First-principles data

DFT-r2SCAN predicts that a (1 0 1)-oriented orthorhombic dicalcium silicide surface (CaSi-terminated, with Ca beneath, from the bulk band edges) has an ionization energy of 3.15 eV. DFT-r2SCAN predicts that a (1 1 0)-oriented cubic copper(I) nitride surface (CuN-terminated, with 2 Cu beneath, from the bulk band edges) has an ionization energy of 5.60 eV. r2SCAN+U predicts that the (010) surface of Rb2NaMnO4 (space group P21/m) (ending in O over Rb2NaMnO2, from the bulk band edges) has an ionization energy of 4.81 eV. DFT-HSE06 predicts that a (2 0 3)-oriented K₆Pb₂O₅ surface (space group P-1) (terminated by Pb (out of PbO), with a half layer of K₁₂Pb₂O₈, O (out of PbO) and PbO beneath, from the bulk band edges) has an ionization energy of 3.77 eV.